Simulation summary

crystal, space group, theory, result
orthorhombic AlRbCs2As2, "Ibam, orthorhombic", r2SCAN+rVV10, hole mass along the a-axis 0.56 m_e; hole mass parallel to the c-axis 0.65 m_e; effective mass of holes in the b direction 5.1 m_e
tetragonal PaLuO4, "P4/mmm, tetragonal", r2SCAN meta-GGA, density-of-states mass of conduction electrons 1.6 m_e; effective conduction band density of states (300 K) 4.9e+19 cm^-3; gap to the next-higher conduction band 0.40 eV; hole effective mass 1.0 m_e; valence band DOS mass 1.2 m_e; effective density of states in the valence band at room temperature 3.2e+19 cm^-3
hexagonal Ir6MnCr, "P-6m2, hexagonal", r2SCAN meta-GGA, computed electronic band gap 0.00 eV
orthorhombic ZnAg3La4, "Pmm2, orthorhombic", r2SCAN meta-GGA, stiffness coefficient c11 54.0 GPa; stiffness coefficient c12 36.1 GPa; stiffness coefficient c13 44.0 GPa; stiffness coefficient c22 70.4 GPa; stiffness coefficient c23 47.2 GPa; stiffness coefficient c33 65.7 GPa
hexagonal PbCuEr, "P6_3mc, hexagonal", r2SCAN meta-GGA, plasma energy 2.13 eV; rms electron group velocity at E_F 5.68 ×10⁵ m/s; ρ_0λ product 67.7 ×10⁻¹⁶ Ω m²; lowest plasma frequency ω_p 1.44 eV; maximum Drude plasma frequency 2.40 eV; ρ × λ (best axis) 55.2 ×10⁻¹⁶ Ω m²
triclinic Fe5P6TeO24, "P1, triclinic", r2SCAN+U, stiffness coefficient c44 44.9 GPa; stiffness coefficient c55 45.6 GPa; stiffness coefficient c66 46.0 GPa; stiffness coefficient c14 6.1 GPa; stiffness coefficient c15 -7.4 GPa; stiffness coefficient c16 -2.7 GPa
La4ScSb5, I4/mmm, r2SCAN+rVV10, solar absorptance at zero transmittance 60 %; VLT (10 nm film) 36 %; energy width ΔE of the hyperbolic window 0.00 eV; average imaginary part of the interband relative permittivity (800–2500 nm) 12
Cs2Li3FeO4, Ibam, r2SCAN+U shifted to the HSE06 gap, refractive index n (λ → ∞) 1.81; ion-clamped dielectric constant 3.27; 589 nm refractive index 1.84; optical birefringence (λ → ∞) 0.025; birefringence at a wavelength of 589 nm 0.030; Abbe number 32
monoclinic AcTbNa2Se4, "P2/m, monoclinic", r2SCAN+rVV10, average electron effective mass 0.55 m_e
monoclinic RhBa6P2Br3, "C2/m, monoclinic", r2SCAN+rVV10, average Ba Bader charge 1.31 e; average Rh Bader charge -1.58 e; average P Bader charge -1.86 e; average Br Bader charge -0.85 e
tetragonal Co3CrTi4, "P4/mmm, tetragonal", r2SCAN meta-GGA, Cr local moment -1.90 Bohr magnetons
tetragonal GaPtRuHf, "I-4m2, tetragonal", r2SCAN meta-GGA, unscreened free-electron (Drude) plasma energy 5.20 eV; lowest principal unscreened plasma frequency 2.07 eV; energy of the lowest plasmon mode 17.02 eV; solar absorptance at zero transmittance 45 %; VLT (10 nm film) 21 %; energy width ΔE of the hyperbolic window 1.27 eV
orthorhombic RhNiCoTa, "Pmmm, orthorhombic", r2SCAN meta-GGA, plasma energy 3.47 eV; rms electron group velocity at E_F 4.64 ×10⁵ m/s; ρ_0λ product 21.4 ×10⁻¹⁶ Ω m²; lowest plasma frequency ω_p 3.09 eV; maximum Drude plasma frequency 3.72 eV; ρ × λ (best axis) 19.3 ×10⁻¹⁶ Ω m²
rhombohedral Zn3TeO6, "R3, rhombohedral", r2SCAN meta-GGA, conduction-band effective mass parallel to the ab plane 0.27 m_e; effective electron mass in the c direction 0.26 m_e
MoRu2, C2/m, r2SCAN meta-GGA, Mo 4d orbital occupancy per atom 5.1; occupied Mo 4d band centre relative to E_F -2.78 eV; Ru 4d orbital occupancy per atom 7.2; occupied Ru 4d band centre relative to E_F -3.00 eV
cubic AuNi6Y12, "Im-3, cubic", r2SCAN meta-GGA, average Y Bader charge 1.25 e; average Ni Bader charge -1.82 e; average Au Bader charge -2.69 e
rhombohedral Mo6PrSe8, "R-3, rhombohedral", r2SCAN meta-GGA, L* 71; a* (CIELAB colour) 1; b* -1; colour coordinate C* (CIELAB) 2
monoclinic NpCeLa2N4, "P2/m, monoclinic", HSE06 hybrid DFT, computed electronic band gap 0.00 eV
orthorhombic TaTiSi, "Fddd, orthorhombic", r2SCAN meta-GGA, Fermi-level density of states g(E_F) in the presence of SOC 0.66 per eV per atom; atomisation energy per atom including spin-orbit effects 6.28 eV per atom
ScFe3B2, P6/mmm, r2SCAN meta-GGA, magnetization M 0.78 μ_B/atom
rhombohedral HgK2Rb2P2, "R-3m, rhombohedral", r2SCAN+rVV10, density-of-states mass of conduction electrons 0.32 m_e; effective conduction band density of states (300 K) 4.5e+18 cm^-3; gap to the next-higher conduction band 1.57 eV; hole effective mass 2.5 m_e; valence band DOS mass 5.3 m_e; effective density of states in the valence band at room temperature 3.1e+20 cm^-3
rhombohedral Zn3Ba2, "R-3m, rhombohedral", r2SCAN meta-GGA, ρλ product along the least favorable axis 33.0 ×10⁻¹⁶ Ω m²
Chevrel-phase Mo6ErSe8, -, r2SCAN meta-GGA, atomic volume 20.4 Å^3/atom
hexagonal PtRhHf, "P6_3/mmc, hexagonal", r2SCAN meta-GGA, unscreened free-electron (Drude) plasma energy 3.85 eV; lowest principal unscreened plasma frequency 3.70 eV; energy of the lowest plasmon mode 22.17 eV; solar absorptance at zero transmittance 46 %; VLT (10 nm film) 18 %; energy width ΔE of the hyperbolic window 0.00 eV
HfNi3, R-3m, r2SCAN meta-GGA, "absorption cross section per particle volume (C_abs/V) for a small sphere immersed in water, 400 to 700 nm 9.0 μm²/μm³; absorption cross section per particle volume (C_abs/V) for a small sphere immersed in water, 700 to 1350 nm 2.5 μm²/μm³"
tetragonal Ir2NbTaLa, "I-4m2, tetragonal", r2SCAN meta-GGA, Fermi-level density of states g(E_F) in the presence of SOC 0.63 per eV per atom; atomisation energy per atom including spin-orbit effects 6.76 eV per atom
Y3Mg3Ir2Cu, P-62m, r2SCAN meta-GGA, bulk elastic modulus 87 GPa
cubic Zn2AuPd, "Fm-3m, cubic", r2SCAN meta-GGA, stiffness coefficient c11 153 GPa; stiffness coefficient c12 147 GPa; stiffness coefficient c44 69.3 GPa
monoclinic Ir2Mg3Ca4, "C2/m, monoclinic", r2SCAN meta-GGA, ε_2^inter(3 eV) 7.5; ε_2^inter(5 eV) 3.6
orthorhombic In2Zr5Ge2, "Cmce, orthorhombic", r2SCAN meta-GGA, atomic volume 21.4 Å^3/atom
tetragonal Sn4Ir3NiSr2, "P-4m2, tetragonal", r2SCAN meta-GGA, atomic volume 22.1 Å^3/atom
rhombohedral Zn8IrSc3, "R3m, rhombohedral", r2SCAN meta-GGA, Fermi-level density of states g(E_F) in the presence of SOC 0.37 per eV per atom; atomisation energy per atom including spin-orbit effects 2.92 eV per atom